Computed values

When VO2 (#225) is calculated with DFT (PBEsol), the density of states N(E) averaged over approximately E_F ± 0.2 eV is 0.704 states/eV per atom, the Fermi-surface average of v_F is 1.398 10⁵ m/s, the near-E_F spin polarization is 100 % and the largest atomic spin magnetic moment is 1.044 μB.
When Ni3Sn2Sb2 (C2/m) is calculated with LAK (remark: doubtful: it includes the strain energy of another functional's geometry), the formation energy is 0.0 eV per atom.